Formula & Space group & Case & Theory & Strain energy per atom [meV/atom] & Average in-plane normal stress (+ tensile, − compressive) [GPa] \\
\hline
Bi3InS6 & R3m & +4.5% biaxial strain in the (0001) plane & LDA & 28.95 & 4.208 \\